First-principles data

| Compound | Symmetry | Theory | Computed energy band gap [eV] |
|---|---|---|---|
| CdZnSn2Sb4 | I-4 | r2SCAN+rVV10 | 0.00 |